Simulation summary

With DFT (r2SCAN), we obtain for ordered InAl0.75Ga0.25O3 (space group #146) (remark: doubtful: it includes the strain energy of another functional's geometry) a mixing energy relative to InAlO3 and InGaO3 in the R3c structure of 3.453 meV/atom.